Simulation summary

| Formula | System | Functional | Remark | Reaction enthalpy at 298 K [eV] |
|---|---|---|---|---|
| reaction Ru(dmbd)(CO)3(g) + 3 N2H4(g) → Ru(s) + 6 HCN(g) + 3 CO(g) + 8 H2(g) | dmbd: 2,3-dimethylbutadiene | ωB97M(2) with measured sublimation enthalpies | the same calculation in ωB97M-V missed its lab check | 7.32 |